Task: estimate the DLPNO-CCSD(T)/CBS//B3LYP-D4 plus ωB97M-V/SMD solvation result for the aqueous cleavage of the Si-N bond of Si(OH)2F-NHSiH3 (a cluster model of silicon nitride) by HF (3 further explicit waters, etchant at 1 mol/L, associative path) (remark: this method missed its lab check).
Answer: Gibbs free energy of association of the separated reactants into the reactant complex at 25 °C 24.3 kJ/mol, ΔG‡(TS1) relative to separated reactants (Si–F formation + 2 H transfers, 25 °C) 51.9 kJ/mol, Gibbs free energy of the first intermediate (adduct) relative to the separated reactants at 25 °C 24.8 kJ/mol, Gibbs free energy of the second transition state (H transfer) relative to the separated reactants at 25 °C 28.9 kJ/mol, relative free energy at 25 °C of the adduct formed as the second intermediate, with the sum of the isolated reactants set to zero -16.3 kJ/mol and TS3 free energy vs. free reactants (Si-N bond rupture, 25 °C) -6.8 kJ/mol

Q: What does ωB97M-V/SMD//B3LYP-D4 give for the aqueous cleavage of the Si-C bond of Si(OH)3-CH2SiH3 (a cluster model of SiC or SiCO) by acid hydrolysis with H3O⁺ (no further explicit waters, etchant at 1 mol/L, direct path with no adduct) (remark: this method missed its lab check; with so few waters the separated reactants lie too high, so the etchant seems too reactive)?
A: The Gibbs free energy of association of the separated reactants into the reactant complex at 25 °C is -4.2 kJ/mol, the Gibbs energy at 25 °C of the hydrogen-transfer transition state TS1 with respect to the infinitely separated reactants is 119.7 kJ/mol, the free energy of the intermediate before bond cleavage with respect to the isolated reactants at 25 °C is 83.2 kJ/mol, the Gibbs energy of the second transition state relative to the separated reactants (Si-O forms and Si-C breaks, 25 °C) is 90.9 kJ/mol and the relative Gibbs energy of the post-reaction complex (25 °C, separated reactants as zero) is -30.4 kJ/mol.

Q: What does ωB97M-V/C-PCM//B3LYP-D4 give for the oxidation of the Al–Sb bond in the AlSb cluster model Al(OH)2(H2O)-SbH2 by Br2 in aqueous solution (single-step oxidation in 1 M etchant, 3 extra water molecules treated explicitly) (remark: this method missed its lab check; includes the metal's uptake of water; the metal may hold too few waters)?
A: The Gibbs free energy of association of the separated reactants into the reactant complex at 25 °C is -0.4 kJ/mol, the Gibbs energy of the transition state relative to the separated reactants (Sb-Br forms, Al-Sb breaks and Br-Br breaks, 25 °C) is 28.7 kJ/mol and the relative Gibbs energy of the post-reaction complex (25 °C, separated reactants as zero) is -316.4 kJ/mol.

Q: What does DLPNO-CCSD(T)/CBS//B3LYP-D4 plus ωB97M-V/SMD solvation give for aqueous-phase Si-C bond scission by acidic hydrolysis (H3O⁺) in the Si(CH2SiH3)(OH)2-CH2SiH3 cluster model of SiC or SiCO (explicit solvation by 3 extra waters, 1 molar etchant, direct channel, not via an adduct) (remark: this method missed its lab check; probably too high, as the hydronium must stay beside the bond)?
A: The Gibbs free energy of association of the separated reactants into the reactant complex at 25 °C is 31.8 kJ/mol, the Gibbs energy at 25 °C of the hydrogen-transfer transition state TS1 with respect to the infinitely separated reactants is 164.7 kJ/mol, the free energy of the intermediate before bond cleavage with respect to the isolated reactants at 25 °C is 134.4 kJ/mol and the relative Gibbs energy of the post-reaction complex (25 °C, separated reactants as zero) is -39.1 kJ/mol.